DFT results

Calculations on Be15TlGe16P32 (P-4, tetragonal) with r²SCAN yield a compression modulus of 89 GPa.

Calculations on pyrite-type ZnSe2 with r2SCAN+rVV10 yield a compression modulus of 70 GPa.